compound; symmetry; case; functional; remark; result
CH4 adsorbed on bare Mo(110); -; coverage 0.89 per nm², intact; r2SCAN+rVV10; -; "shortest bond from adsorbate C to surface Mo 2.95 Å; largest change in C-H bond length on adsorption 0.014 Å"
TiN(111) covered by a complete O layer continuing the N sublattice, with H on one third of the O atoms; -; reaction O-H* + HfI4 → O-HfI3* + HI, supercell area of 0.93 nm²; RPBE//r2SCAN+rVV10; not checked against measurements; "reaction energy (from the separated reactants to the adsorbed products) 0.64 eV; reaction energy (from the separated reactants to the separated products) 0.56 eV; desorption energy of the gaseous product -0.08 eV"
H at an interstitial site in amorphous In-Ga-Zn oxide (In:Ga:Zn = 1:1:4 at. ratio); -; S5 (156-atom structural model); DD-PBE0; "a learned potential made the glass; the activation energy is too high, to judge by measurements"; long-range migration barrier from the deepest site (charge +1) 1.49 eV
elementary step CH₃C(CH₂)CH₃* + * → CH₃C(CH)CH₃* + H* on Ir(111); -; -; r2SCAN+rVV10//rev-vdW-DF2; not checked against measurements; reaction energy (each species adsorbed separately) -0.30 eV
gaseous ReO2Cl2⁻; -; singlet, anion of: dichlorodioxorhenium; ωB97X-D3(BJ); -; "Re-O distance (center to ligand) 1.704 Å; Re-Cl distance (center to ligand) 2.340 Å; Cl-Re-Cl angle 84 degrees; smallest Cl-Re-O angle 111 degrees; largest Cl-Re-O angle 112 degrees; O-Re-O angle 121 degrees"
alpha-quartz SiO2; P3221; interstitial Na, net spin 1 μB at charge 0 and 0 μB at charge -1, in a metastable form at charge -1; HSE; "one charge is never the lowest (negative U); one vibration describes it poorly; such barriers missed their lab check, and real ones can be far lower"; "classical capture barrier from the configuration-coordinate curves (electron capture at charge 0) 0.18 eV; Marcus capture barrier (electron capture at charge 0) 0.18 eV; Marcus capture barrier (hole capture at charge -1) 1.33 eV"
reaction RuOF4(g) + 2 CH3CH2OH(g) → Ru(s) + 2 CH3CHO(g) + 1/2 O2(g) + 4 HF(g); -; -; ωB97M-V with measured sublimation enthalpies; this method missed its lab check; reaction enthalpy at 298 K -2.60 eV
SiHN(CH₃)₂* -> SiN(CH₃)₂* + H* on IrSi(011) with Si termination, in the b < a < c setting; -; -; RPBE//rev-vdW-DF2; not checked against measurements; reaction energy (each species adsorbed separately) 0.50 eV
isolated neutral Be–La atom pair; -; lowest-energy state found, separate α and β spatial orbitals; scalar-relativistic r2SCAN; -; "net number of unpaired spins (1 Å apart) 1; net number of unpaired spins (1.1 Å apart) 1; net number of unpaired spins (1.2 Å apart) 1; net number of unpaired spins (1.3 Å apart) 1; net number of unpaired spins (1.4 Å apart) 1; net number of unpaired spins (1.5 Å apart) 1"
amorphous HfO2 with 6.7 OH per nm²; -; "reaction [C6H6N]* + MoO2Cl2 → Cl* + [C6H6N]MoO2Cl at a full inhibitor layer of aniline (bound by aniline + OH* → C6H6N* + H2O; 4.2 per nm²), 1.19 nm² cell"; r2SCAN+rVV10; "an unconfirmed saddle; one patch of a glass that a learned potential made"; "Bader charge of the reacting Hf atom at the transition state 2.69 e; Bader charge of the reacting N atom at the transition state -1.22 e; Bader charge of the reacting Mo atom at the transition state 2.49 e; Bader charge of the reacting Cl atom at the transition state -0.60 e"
WSi₂; -; surface step with line direction [11̄0] on the (110) plane, C11b structure, unreconstructed, one layer high, from the vicinal (2 2 -1) surface with terraces 15.6 Å wide, lowest-energy edge termination in PBEsol at midway chemical potentials, whose least coordinated atom is Si with 5 neighbours, with 1 more Si atom per period than the crystal and its terraces would have, for the Si atom with 7 neighbours within 3.13 Å; GGA-PBEsol; -; "outward displacement from the bulk site (normal to the vicinal surface) -0.04 Å; mean change in its bond lengths from the bulk -1.5 %"
the gas-phase reaction Hf(CH3O)(MeCp)2(CH3) + Si(OH)(NH2)3 → Hf(OSi(NH2)3)(CH3O)(MeCp)(CH3) + MeCpH; -; "second reactant: a molecular model of a silanol on nitride; surface modeled: silicon nitride; MeCpH: 1-methylcyclopentadiene"; PW6B95-D3(BJ)//ωB97X-D3(BJ); not checked against measurements; reaction enthalpy at 298 K -12.1 kJ/mol
boron-doped Hf₀.₅Zr₀.₅O₂ in the polar Pca2_1 phase, B on 6.25% of cation sites with compensating V_O on 1.56% of O sites; -; fully relaxed (zero stress), one Hf₁₅Zr₁₅B₂O₆₃ SQS realization, single ferroelectric domain, Voigt axes 1 ∥ long lattice vector and 3 ∥ P counted from fluorite; HSE; "not checked against measurements; uncertain, as one strain is very soft"; "piezoelectric constant d33 -1.8 pm/V; piezoelectric constant d31 -3.5 pm/V; piezoelectric constant d32 -1.8 pm/V; piezoelectric constant d15 -5.5 pm/V; piezoelectric constant d24 6.0 pm/V"
Hf-doped anatase TiO₂ (1 Hf replacing Ti per 8 f.u.); -; 0% biaxially strained (101) film, P4̄2m structure, axes as in the parent anatase cell; GGA-PBEsol; the same calculation in PBEsol on the r2SCAN+rVV10 structure missed its lab check; "optical permittivity along a 6.49; optical permittivity along b 6.49; optical permittivity along c 5.90"
GaN(10-10), with one NH2 on each top Ga and one H on each top N; -; "band of the wag of NH2 bonded to Ga (mixed with the rock of NH2 bonded to Ga; 6 modes per cell), 1.0 nm² cell"; r2SCAN+rVV10; -; "harmonic wavenumber (intensity-weighted mean) 698 cm-1; harmonic wavenumber with D in place of H 529 cm-1"
cation–anion codoped Pca2₁ Hf₀.₅Zr₀.₅O₂ (Nb on 6.25% of cation sites, N on 3.12% of anion sites); -; fully relaxed Hf₁₅Zr₁₅Nb₂O₆₂N₂ supercell, one special quasi-random structure; r²SCAN; not checked against measurements; "Hill bulk modulus 207 GPa; Hill shear modulus 110 GPa"